Computed values

Task: estimate the optB88-vdW//rev-vdW-DF2 result for CH2CHO* dissociation to CH2CO* + H* at the (111) surface of copper (remark: the same calculation in rev-vdW-DF2 missed its lab check).
Answer: activation barrier relative to the adsorbed reactant 1.12 eV

Q: What does rev-vdW-DF2 give for the reaction CH2C* → CH2* + C* on Rh(111) (remark: this method missed its lab check)?
A: The activation barrier relative to the adsorbed reactant is 1.56 eV.

Q: What does RPBE//rev-vdW-DF2 give for the reaction cyclo[CH2CH2CHCHCH]* → CpH* + H* on Si-terminated TiSi(210) (axes b < c < a)?
A: The activation barrier relative to the adsorbed reactant is 0.95 eV.

Task: estimate the RPBE//rev-vdW-DF2 result for the reaction SiBrI3* → SiBrI2* + I* on Si-terminated hexagonal MoSi2(10-11) (remark: the reactant is unbound in this method, so this means little).
Answer: activation barrier relative to the adsorbed reactant 0.59 eV

Task: estimate the r2SCAN+rVV10//rev-vdW-DF2 result for CCHO* dissociation to CCO* + H* at the (10-11) surface of ruthenium (remark: the same calculation in rev-vdW-DF2 missed its lab check).
Answer: activation barrier relative to the adsorbed reactant 0.71 eV

Q: What does r2SCAN+rVV10//rev-vdW-DF2 give for the reaction CH3C* → CH3* + C* on Si-terminated NbSi2(10-12) (remark: the same calculation in rev-vdW-DF2 missed its lab check; the surface itself rearranges)?
A: The activation barrier relative to the adsorbed reactant is 2.29 eV.

Q: What does rev-vdW-DF2 give for CH2CNCH2(ads) → CH2NC(ads) + CH2(ads) on CoSi2(111) with Si termination (remark: this method missed its lab check)?
A: The activation barrier relative to the adsorbed reactant is 0.67 eV.

Task: estimate the r2SCAN+rVV10//rev-vdW-DF2 result for the bond scission of adsorbed SiCl2OCH(CH3)2 that gives CH3CH(CH3)O* and SiCl2* on Si-terminated C54-type TiSi2(111) (remark: the same calculation in rev-vdW-DF2 missed its lab check).
Answer: activation barrier relative to the adsorbed reactant 0.71 eV

Q: What does r2SCAN+rVV10//rev-vdW-DF2 give for the reaction AlI* → Al* + I* on the Al/Co-terminated CoAl(110) surface (remark: the same calculation in rev-vdW-DF2 missed its lab check; an earlier saddle may be higher; the slab's lower magnetic state isn't used)?
A: The activation barrier relative to the adsorbed reactant is 0.50 eV and the ETS relative to the gas-phase reactant is -3.11 eV.

Task: estimate the optB88-vdW//rev-vdW-DF2 result for the reaction CH3C(CH)CH2* → CH3CCH2* + CH* on N/Ti-terminated TiN(100) (remark: the same calculation in rev-vdW-DF2 missed its lab check).
Answer: activation barrier relative to the adsorbed reactant 1.74 eV

Task: estimate the r2SCAN+rVV10//rev-vdW-DF2 result for the surface reaction cyclo[CH(SiI)CHCHCHCH](ads) → Cp(ads) + SiI(ads) on Si-terminated PtSi(011) in the b < a < c setting (remark: the same calculation in rev-vdW-DF2 missed its lab check).
Answer: activation barrier relative to the adsorbed reactant 0.82 eV

Q: What does optB88-vdW//rev-vdW-DF2 give for SiF4* dissociation to SiF3* + F* at the (110) surface of tungsten (remark: the same calculation in rev-vdW-DF2 missed its lab check; DFT didn't follow the whole path)?
A: The activation barrier relative to the adsorbed reactant is 0.25 eV and the ETS relative to the gas-phase reactant is -0.05 eV.